Calculated properties

When ordered Ge$_{0.2}$Si$_{0.8}$C (I-4m2) is calculated with PET-MAD-S 1.6+D3(BJ) (machine-learned potential), the formation energy is -0.22 eV atom⁻¹.